Simulation summary

bare W(110), surface W atom (bonded to 10 W, and to F of the adsorbate; level with the adsorbate-free surface's top heavy atom; one of 3 alike) beside reacted HF (split into F (on W) and H (on W)), coverage 0.88 per nm² by r²SCAN on r²SCAN+rVV10 geometries (remark: other products may be lower) → Bader charge of W (ground state) 0.11 e, Bader charge of W (with the core hole, counting its charge) -0.43 e